First-principles data

When a Zn atom (bonded to 4 O; 3.41 Å from the defect) at an O vacancy with one H 2.9 Å away (charge -1; as H on metal; the missing O was bonded to 1 Ga and 2 Zn; the metals nearest to the vacant site are Ga at 1.5 Å, Zn at 1.7 Å, Zn at 1.8 Å, Zn at 2.7 Å and Ga at 3.3 Å) in amorphous oxide with a metal composition of In:Ga:Zn = 1:3:6 is calculated with DFT (r2SCAN) (remark: not checked against measurements; a learned potential made the glass; metals trap two of the electrons, and in HSE06 such forms are almost never as stable as charge +1; without the cell's charged background, about 0.2 eV higher per unit of positive charge; with the core hole its sign may differ), the initial-state Zn 1s binding-energy shift (relative to its element's mean in the defect-free film) is 0.60 eV and the initial-state Zn 1s binding-energy shift (relative to the same atom without the defect) is 0.14 eV.

When a shorted capacitor of polar (Pca21) Hf0.5Zr0.5O2 (001) between Mo(110) electrodes (8 cation planes thick, ordered alloy, bcc Mo strained to fit the film, abrupt single-domain model, polarization counted from cubic fluorite, with W in place of all the outermost cations and 1 O added for each outermost cation at its top interface, at the bottom electrode) is calculated with PBEsol with a finer k-mesh on r2SCAN+rVV10 geometries (remark: the same calculation in r2SCAN+rVV10 missed its lab check; includes any change in the interface's bonding), the change in the electron barrier on polarization switching (pointing away from the electrode minus toward it) is 0.14 eV.

When an O atom (bonded to 3 Ga; 2.87 Å from the defect) at interstitial H (charge +1; as a hydroxyl; nearest metals Ga at 2.4 Å, In at 2.6 Å, Ga at 2.7 Å, Zn at 2.9 Å and Ga at 3.2 Å) in amorphous oxide with a metal composition of In:Ga:Zn = 1:3:2 is calculated with LAK on r2SCAN geometries (remark: such values missed their lab check; a learned potential made the glass), the quadrupole coupling C_Q of ¹⁷O is 5.13 MHz.

When a W–Ca defect pair (W_{Hf}–Ca_{Hf}) in baddeleyite-type HfO2 (lowest-energy configuration for each charge state) is calculated with hybrid DFT (HSE06) (remark: not checked against measurements), the relaxation volume (charge -1, Fermi level at the valence band top) is 3.3 Å³ and the relaxation volume (charge -1, Fermi level at the conduction band bottom) is 3.2 Å³.

When an O atom (bonded to 1 In and 3 Zn; 3.68 Å from the defect) at an O vacancy (charge +2; the missing O was bonded to 1 In and 3 Zn; nearest metals Zn at 2.1 Å, Zn at 2.1 Å, In at 2.5 Å, Zn at 2.8 Å and In at 3.3 Å) in amorphous InZnO_x (In/Zn = 1/3) is calculated with DFT (r2SCAN) (remark: such values missed their lab check; a learned potential made the glass), the quadrupole coupling C_Q of ¹⁷O is -2.55 MHz and the field-gradient asymmetry η is 0.61.

We ran r2SCAN+rVV10 on the etch step (*Ge)2(*SiH)Ge• + CF4(g) → (*Ge)2(*SiH)GeF + CF3(g) (the dangling bond taking F from CF4) on dimerized Si0.5Ge0.5(100)-(2×1) with all dimer atoms singly capped by hydrogen (computational cell spanning 1.22 nm² in the surface plane) (remark: its k-points omit Γ, so the gap may be too wide; one random arrangement of the alloy) and found that its highest occupied level of the slab (before the step, relative to vacuum) is -4.99 eV, its lowest unoccupied level of the slab (before the step, relative to vacuum) is -4.10 eV and its highest occupied level of the slab (after the step, with any gaseous product gone, relative to vacuum) is -5.38 eV.

When Mo on the Al site (Mo_{Al}) in AlN (charge 0, spin 1/2, about Cs symmetry, nucleus: Mo with 5 N at 1.98 to 2.63 Å, part of the defect and with the most spin) is calculated with hybrid DFT (HSE06) (remark: not checked against measurements; the ground state is unsure), the quadrupole coupling eQVzz/h of ⁹⁵Mo is -4.44 MHz and the field-gradient asymmetry η is 0.53.

We ran RPBE at r2SCAN's lattice on a C–B defect pair (C_{Si}–B_{Si}) in 3C-CSi (3C polytype, charge +1, Cs symmetry, local vibrational mode: the 2nd highest of 6, mostly of atoms other than the defect's C and B, in a phonon gap) (remark: its lab check passed, but had no case like this; the structure may be metastable in r2SCAN) and found that its harmonic wavenumber is 707 cm-1.